Mn3As7 (Im-3m) by HSE06 => calculated band gap 0.00 eV
triclinic RuAg2BaBr8 (P-1, No. 2) by HSE06 => calculated band gap 1.01 eV
rhombohedral TcThCl (R-3m, No. 166) by HSE06 => calculated band gap 0.00 eV
monoclinic HoI2Cl (C2/m, No. 12) by HSE06 (remark: 4f levels left out) => calculated band gap 3.83 eV
monoclinic Th3Sb2N2 (C2/m, No. 12) by HSE06 => calculated band gap 0.12 eV
orthorhombic AgLaSrTeS2 (Cmcm, No. 63) by HSE06 => calculated band gap 1.85 eV
triclinic Pt7Ni4Cr (P-1, No. 2) by r2SCAN => calculated band gap 0.00 eV
cubic PbPtTh (F-43m, No. 216) by HSE06 => calculated band gap 0.51 eV
alpha-NbO5P by GW (G0W0 from r2SCAN) => calculated band gap 5.71 eV
monoclinic ScCs3Po3 (C2/m, No. 12) by r2SCAN+rVV10 => calculated band gap 1.88 eV
cubic InCuNiHf (F-43m, No. 216) by r2SCAN => calculated band gap 0.00 eV
A-site-ordered perovskite Fe4Cu3LuO12 by r2SCAN+U => calculated band gap 0.96 eV
orthorhombic Zn2MgCl6 (Ibam, No. 72) by HSE06 => calculated band gap 6.01 eV
cubic TaSBr (F-43m, No. 216) by HSE06 => calculated band gap 0.81 eV
rhombohedral Y2CSe (R-3m, No. 166) by HSE06 => calculated band gap 0.37 eV
Sr2Pt3 (Immm) by r2SCAN => calculated band gap 0.00 eV
Rb2PaPo3 (C2/m) by HSE06 => calculated band gap 2.44 eV
orthorhombic Pd3Se (Immm, No. 71) by r2SCAN => calculated band gap 0.00 eV
triclinic C14H12CoN2O10 (P-1, No. 2) by HSE06 => calculated band gap 2.74 eV
cubic CeKB12 (Fm-3m, No. 225) by HSE06 => calculated band gap 0.00 eV
rhombohedral NbBa3LiO6 (R-3c, No. 167) by HSE06 => calculated band gap 4.57 eV
orthorhombic Al2SiO5 (Pnnm, No. 58) by HSE06 => calculated band gap 6.83 eV [expt.: band gap 9.2 eV (andalusite, 300 K, normal-incidence specular reflectance)]
spinel Rh2CoO4 by GW (G0W0 from r2SCAN) => calculated band gap 1.85 eV
tetragonal Na3H2At (I4/mmm, No. 139) by HSE06 => calculated band gap 4.18 eV